GGA-PBEsol predicts that ordered TiSi$_{0.5}$Ge$_{0.5}$ (space group Pmma) has a lattice constant a of 6.466 Å, a lattice constant b of 3.490 Å, a c-axis length of 6.004 Å, a theoretical density of 4.815 g/cm^3, a mean NN distance of 2.577 Å and a minimum first-shell distance around Ge of 2.578 Å.
rev-vdW-DF2 predicts that PbSnO2 (space group P4mm) has a lattice constant a of 3.921 Å, a c-axis length of 4.937 Å, a theoretical density of 7.831 g/cm^3 and a mean NN distance of 2.259 Å.
GGA-PBEsol gives MgZn$_{3}$Se$_{2}$Te$_{2}$ (space group P3m1) (+1.6% biaxial strain in the (0001) plane) a lattice constant a of 4.246 Å, a c-axis length of 27.37 Å, a theoretical density of 4.923 g/cm^3, a mean NN distance of 2.538 Å, a minimum first-shell distance around Te of 2.614 Å and a distance from Te to its farthest first-shell neighbor of 2.792 Å.
GGA-PBEsol gives LaYCuS4 (space group I4mm) (at 15 GPa) a lattice constant a of 4.040 Å, a c-axis length of 14.89 Å, a theoretical density of 5.734 g/cm^3, a mean NN distance of 2.406 Å, a minimum first-shell distance around Cu of 2.181 Å and a distance from Cu to its farthest first-shell neighbor of 2.183 Å.
r²SCAN predicts that GaSc$_{5}$N$_{6}$ (space group Amm2) (-1% biaxial strain in the (001) plane) has a lattice constant a of 4.452 Å, a lattice constant b of 3.606 Å, a c-axis length of 19.38 Å, a theoretical density of 4.041 g/cm^3, a mean NN distance of 2.094 Å and a minimum first-shell distance around Sc of 2.067 Å.
rev-vdW-DF2 predicts that Ge4S2SeTe (space group Pm) (+1% biaxial strain in the (001) plane) (remark: doubtful) has a lattice constant a of 4.523 Å and a distance from Te to its farthest first-shell neighbor of 3.398 Å.
GGA-PBE gives SiO2 (space group P6322) a lattice constant a of 5.113 Å, a c-axis length of 8.629 Å, a theoretical density of 2.043 g/cm^3 and a mean NN distance of 1.620 Å. Experiment gives SiO2 (P6322) a = 5.01 Å (β-tridymite (intermediate)). Experiment gives SiO2 (phase not stated) a density of 2.65 g/cm³ (crystalline).
r²SCAN gives siderite (iron(II) carbonate) (space group R$\bar{3}$c) (+1.5% uniaxial strain along [1-100]) a lattice constant a of 4.751 Å, a c-axis length of 14.92 Å, a theoretical density of 3.999 g/cm^3, a mean NN distance of 1.458 Å, a minimum first-shell distance around O of 1.291 Å and a distance from O to its farthest first-shell neighbor of 1.292 Å. Experimentally, unstrained FeCO3 (siderite, R-3c) has a = 4.69, c = 15.3 Å and a density of 3.9 g/cm³.
GGA-PBE gives Li$_{2}$Au$_{3}$Cl$_{6}$ (space group C2/m) (at 3 GPa) a lattice constant a of 7.733 Å, a lattice constant b of 6.665 Å, a c-axis length of 8.996 Å, a theoretical density of 5.878 g/cm^3, a mean NN distance of 2.392 Å and a minimum first-shell distance around Au of 2.338 Å.
GGA-PBE predicts that MoSi$_{2}$C$_{3}$ (space group Imm2) (-1.5% uniaxial strain along [100]) has a lattice constant a of 3.007 Å, a lattice constant b of 9.669 Å, a c-axis length of 4.653 Å, a theoretical density of 4.619 g/cm^3, a mean NN distance of 1.909 Å and a minimum first-shell distance around Si of 1.878 Å.
GGA-PBE gives a nanosheet of SnPt$_{2}$SSe$_{5}$ (+1% uniaxial strain in its plane, at right angles to a shortest lattice vector) a lattice constant a of 3.748 Å, a lattice constant b of 19.62 Å, a mean NN distance of 2.516 Å, a geometric thickness (center to center of the outermost atoms) of 3.014 Å, a minimum first-shell distance around S of 2.416 Å and a distance from S to its farthest first-shell neighbor of 2.447 Å.
PBE+U predicts that SrMnGe$_{2}$O$_{7}$ (space group Cmcm) has a lattice constant a of 5.469 Å, a lattice constant b of 15.77 Å and a c-axis length of 7.310 Å.
PBE+U predicts that PtMnFeO$_{4}$ (space group Imma) has a lattice constant a of 6.033 Å, a lattice constant b of 6.290 Å and a c-axis length of 9.044 Å.
GGA-PBE gives SnGeSi$_{2}$O$_{8}$ (space group C2) (+2% uniaxial strain along [100]) a lattice constant a of 7.418 Å, a lattice constant b of 7.222 Å, a c-axis length of 7.335 Å, a theoretical density of 3.173 g/cm^3, a mean NN distance of 1.683 Å and a minimum first-shell distance around O of 1.646 Å.
GGA-PBE gives AuGaTe2 (space group R-3m) (at 2 GPa) a lattice constant a of 4.109 Å, a c-axis length of 19.82 Å, a theoretical density of 8.952 g/cm^3, a mean NN distance of 2.887 Å, a minimum first-shell distance around Au of 2.886 Å and a distance from Au to its farthest first-shell neighbor of 2.887 Å.
r²SCAN gives Cu$_{2}$CdSnO$_{4}$ (space group P$\bar{3}$m1) (+0.8% biaxial strain in the (11-20) plane) a lattice constant a of 3.422 Å, a c-axis length of 11.64 Å, a theoretical density of 5.993 g/cm^3, a mean NN distance of 1.912 Å, a minimum first-shell distance around Sn of 2.205 Å and a distance from Sn to its farthest first-shell neighbor of 2.220 Å.